Computed values

Crystal	Space group	Theory	Im ε<sub>inter</sub> at ħω = 0.5 eV	Im ε<sub>inter</sub> at ħω = 0.75 eV	Im ε<sub>inter</sub> at ħω = 1 eV	Im ε<sub>inter</sub> at ħω = 1.25 eV	Im ε<sub>inter</sub> at ħω = 1.5 eV	Im ε<sub>inter</sub> at ħω = 2 eV
PtMgAs	F-43m	DFT-r2SCAN	4.0	2.1	7.1	13	9.9	6.8
PtMn<sub>3</sub>	P-4m2	DFT-r2SCAN	28	26	24	22	26	17